Simulation summary

| Compound | Symmetry | System | Theory | Remark | Defect formation energy [eV] |
|---|---|---|---|---|---|
| triclinic Ba2SrIn2As4 | P-1 | neutral Vac_{Sr} center, 36-atom supercell, referenced to the pure elements | DFT-HSE06 | doubtful: it includes the strain energy of another functional's geometry | 4.26 |
| HfTaAl4 | F-43m | neutral Al vacancy, 24-atom cell, from the pure elements | PET-OMat-S (machine-learned potential) | - | 0.78 |
| monoclinic Cu2HgSiS2Se2 | C2 | neutral Si_{Cu} center, 32-atom supercell, referenced to the pure elements | PET-MAD-S 1.6+D3(BJ) (machine-learned potential) | - | 2.23 |
| orthorhombic Zr4C3O | Cmmm | neutral Vac_{C} center (site 2 of 2), 32-atom supercell, referenced to the pure elements | DFT (LDA) | doubtful: it includes the strain energy of another functional's geometry | 1.25 |